Computed values

Ti3SiO8 (P3m1) | LAK (remark: doubtful: it includes the strain energy of another functional's geometry) | energy of mixing ΔE_mix (reference states: SiO2 and TiO2, both in space group P63/mmc) 17.34 meV/atom
TiSi3O8 (P3m1) | LAK (remark: doubtful: it includes the strain energy of another functional's geometry) | energy of mixing ΔE_mix (reference states: SiO2 and TiO2, both in space group P63/mmc) 31.28 meV/atom